DFT results

At the r²SCAN level, tetragonal Bi2InO4Cl (space group No. 123) shows a n(Bi 6s) per atom summed over filled states of 1.7, a centre of gravity of the occupied Bi 6s states with respect to the top of the valence band of -8.36 eV, a n(Bi 6p) per atom summed over filled states of 1.4, a centre of gravity of the occupied Bi 6p states with respect to the top of the valence band of -3.45 eV, a n(In 5s) per atom summed over filled states of 0.6 and a centre of gravity of the occupied In 5s states with respect to the top of the valence band of -5.04 eV. At the r²SCAN level, Y6CuAu5 (space group Cmmm) shows a n(Y 4d) per atom summed over filled states of 2.1, an occupied Y 4d band center relative to the Fermi level of -2.50 eV, a n(Cu 3d) per atom summed over filled states of 9.7, an occupied Cu 3d band center relative to the Fermi level of -2.94 eV, a n(Au 5d) per atom summed over filled states of 9.6 and an occupied Au 5d band center relative to the Fermi level of -5.09 eV. According to r²SCAN+rVV10, C6H8ClNO (space group P21/c) has a n(N 2p) per atom summed over filled states of 3.9, a centre of gravity of the occupied N 2p states with respect to the top of the valence band of -8.24 eV, a n(Cl 3p) per atom summed over filled states of 5.7 and a centre of gravity of the occupied Cl 3p states with respect to the top of the valence band of -1.60 eV. According to r²SCAN+rVV10, Tl2CaCl4 (space group Pbca) has a n(Tl 6s) per atom summed over filled states of 2.0, a centre of gravity of the occupied Tl 6s states with respect to the top of the valence band of -2.86 eV, a n(Tl 6p) per atom summed over filled states of 0.7, a n(Cl 3p) per atom summed over filled states of 5.6 and a centre of gravity of the occupied Cl 3p states with respect to the top of the valence band of -1.64 eV.